First-principles data

crystal; symmetry; case; functional; remark; result; expt.
cubic ZnGa₂O₄(110)/mullite-type Bi₂Al₄O₉(100) heterointerface; -; -; r²SCAN+rVV10 with HSE06 band edges; -; "ΔEv (ZnGa₂O₄ relative to Bi₂Al₄O₉) -1.68 eV; ΔEc (ZnGa₂O₄ relative to Bi₂Al₄O₉) -1.12 eV"; -
In₀.₇₅Al₀.₁₈₇₅Ga₀.₀₆₂₅As/Al₀.₈₇₅Ga₀.₁₂₅As₀.₁₂₅Sb₀.₈₇₅ heterojunction grown on In₀.₈₇₅Al₀.₁₂₅As(001); -; -; HSE06 with spin–orbit coupling; -; "ΔEc (Al₀.₈₇₅Ga₀.₁₂₅As₀.₁₂₅Sb₀.₈₇₅ relative to In₀.₇₅Al₀.₁₈₇₅Ga₀.₀₆₂₅As) 1.06 eV; ΔEv (In₀.₇₅Al₀.₁₈₇₅Ga₀.₀₆₂₅As relative to Al₀.₈₇₅Ga₀.₁₂₅As₀.₁₂₅Sb₀.₈₇₅) -0.333 eV; calculated energy gap of In₀.₇₅Al₀.₁₈₇₅Ga₀.₀₆₂₅As 0.651 eV; calculated energy gap of Al₀.₈₇₅Ga₀.₁₂₅As₀.₁₂₅Sb₀.₈₇₅ 1.37 eV"; -
ZrN; P6₃/mmc; -; DFT-r2SCAN; -; E_form -1.95 eV atom⁻¹; ZrN (Fm-3m): formation enthalpy = -365.3 kJ/mol (298.15 K)
cubic NaF(100)/triclinic HfZrO₄(001) [baddeleyite (001)] heterointerface, lattice match 2; -; -; r²SCAN+rVV10 with HSE06 band edges; -; "ΔEv (NaF relative to HfZrO₄) -2.26 eV; ΔEc (NaF relative to HfZrO₄) 1.21 eV"; -
D0a TaNi₃(001) deposited on antifluorite K₂Te(111); -; -; r²SCAN+rVV10; -; "minimum atom–atom distance between film and substrate 2.64 Å; interface dipole (ID) 3.43 eV"; -
R-3m Ca2Pt3O8(0001) on R-3m RbHoO2(0001); -; -; r²SCAN+rVV10; -; "W_sep 0.999 J/m^2; minimum atom–atom distance between film and substrate 2.31 Å; interface dipole (ID) 3.26 eV"; -
cubic AgCl(100) deposited on orthorhombic MgB₇(010); -; -; r²SCAN+rVV10; -; "W_sep 1.85 J/m^2; minimum atom–atom distance between film and substrate 1.90 Å; interface dipole (ID) 0.800 eV"; -
orthorhombic Pd₃S(110) deposited on orthorhombic NiSi(111); -; -; r²SCAN+rVV10; -; "W_sep 3.56 J/m^2; minimum atom–atom distance between film and substrate 2.20 Å; Φ(Pd₃S) − Φ(NiSi) 0.456 eV"; -
Y3Ge5 on BeTe(110); -; -; DFT-r2SCAN; -; γ_int -0.358 J/m^2; -
WC-type MoP(10-11) deposited on orthorhombic AlGaN₂(010) [wurtzite (10-10)], lattice match 2; -; -; r²SCAN+rVV10; -; "minimum atom–atom distance between film and substrate 1.81 Å; interface dipole (ID) 0.123 eV"; -
monolayer ZrS2 on Bi(0001); -; -; r²SCAN+rVV10 with HSE06 band edges; this method failed a lab check: a barrier's change between two contacts, against spectra; "electron barrier height 0.247 eV; hole barrier height 1.74 eV"; -
orthorhombic LaOS(201)/tetragonal Ba₂CaWO₆(001) heterointerface; -; -; r²SCAN+rVV10 with HSE06 band edges; -; "ΔEv (LaOS relative to Ba₂CaWO₆) 2.52 eV; ΔEc (LaOS relative to Ba₂CaWO₆) 0.786 eV"; -
NaTa₂Mo₂C₄F; P4/nmm; -; DFT-r2SCAN; -; magnetic moment 0.00 Bohr magnetons per atom; -
tetragonal YB₄(100) deposited on tetragonal MnIr(110); -; -; r²SCAN+rVV10; -; "W_sep 3.18 J/m^2; minimum atom–atom distance between film and substrate 2.34 Å; Φ(YB₄) − Φ(MnIr) -0.982 eV"; -
a-Er₀.₆Sr₀.₄O₁.₃/GaN heterojunction; -; -; dielectric-dependent PBE0; "a learned potential made the glass; 4f levels left out"; calculated insulator band gap 5.26 eV; -
P21/c La2SiO5(010) on P212121 BaSiO3(001); -; -; r²SCAN+rVV10; -; "W_sep 0.872 J/m^2; minimum atom–atom distance between film and substrate 2.39 Å; interface dipole (ID) 0.892 eV"; -
F-43m ZnTe(110) on Pnma LaYO3(001); -; -; r²SCAN+rVV10 with HSE06 band edges; -; "ΔEv (ZnTe relative to LaYO₃) 1.98 eV; ΔEc (ZnTe relative to LaYO₃) -2.34 eV"; -
cubic Si(110) deposited on monoclinic Cu₂GeSe₃(010); -; -; r²SCAN+rVV10; -; "W_sep 2.16 J/m^2; minimum atom–atom distance between film and substrate 2.24 Å; interface dipole (ID) -0.0867 eV"; -
rutile RuO₂(110) deposited on cubic HfN(100); -; -; r²SCAN+rVV10; -; "W_sep 4.14 J/m^2; minimum atom–atom distance between film and substrate 2.05 Å; Φ(RuO₂) − Φ(HfN) 3.34 eV"; -
HfNi₄Be₂Si₂ (101); P4/mmm; treated as non-magnetic; DFT-r2SCAN; -; surface energy per unit area 2.29 J/m^2; -
Cr(110) in contact with YF₃(010); -; -; r²SCAN+rVV10 with HSE06 band edges; -; electron barrier height 3.16 eV; -
fcc Cu(100) deposited on rhombohedral CaSnF₆(01-12), lattice match 3; -; -; r²SCAN+rVV10; -; "minimum atom–atom distance between film and substrate 2.11 Å; interface dipole (ID) 0.347 eV"; -
Ta₃Re₂CoSi₃; P-62m; -; DFT-r2SCAN; -; "mass density 13.57 g/cm^3; atomization energy per atom 6.93 eV atom⁻¹; density of states at the Fermi energy 0.316 per eV per atom"; -
cubic NaCl(100) deposited on tetragonal AlInP₂(112) [zincblende (110)], lattice match 3; -; -; r²SCAN+rVV10; -; "W_sep 0.370 J/m^2; minimum atom–atom distance between film and substrate 2.36 Å; interface dipole (ID) -1.85 eV"; -
cubic SrMg(100) deposited on hexagonal BeO(10-10); -; -; r²SCAN+rVV10; this method failed a lab check: work of separation; W_sep 0.974 J/m^2; -
hexagonal Ho(10-10) deposited on rock-salt LiF(100); -; -; r²SCAN+rVV10; -; "minimum atom–atom distance between film and substrate 2.33 Å; interface dipole (ID) 1.99 eV"; -
WSSe on HfSSe; -; -; r²SCAN+rVV10 with HSE06 band edges; this method failed a lab check: barrier for holes; ΔEv (HfSSe relative to WSSe) -0.944 eV; -
Au on amorphous Al2O3; -; -; DFT-r2SCAN; a learned potential made the glass; "electrode work function (WF) after interface cleavage 5.14 eV; unrelaxed work of separation 0.398 J/m^2"; -
Ba₃Pt/a-ZrO₂ gate stack; -; -; DFT-r2SCAN; a learned potential made the glass; electrode work function (WF) after interface cleavage 2.34 eV; -
orthorhombic PdSi(111) deposited on zinc-blende ZnTe(110); -; -; r²SCAN+rVV10; this method failed a lab check: work of separation; W_sep 0.912 J/m^2; -
Fm-3m CaF2(111) on Cmcm AgCuS(001); -; -; r²SCAN+rVV10; -; "W_sep 0.518 J/m^2; minimum atom–atom distance between film and substrate 2.15 Å; interface dipole (ID) -1.01 eV"; -
SrCdAsF; P4/nmm; -; DFT-HSE06; -; "hole Fermi surface complexity factor (HSE06) 3.0; smallest principal hole effective mass (HSE06) 0.38 m₀; smallest HSE06 direct gap between the top two valence bands near the band edge 0.18 eV; assured valence-band Fermi surface complexity factor Nv*K* from HSE06 2.7; assured DOS mass md* for holes from HSE06 1.06 m₀"; -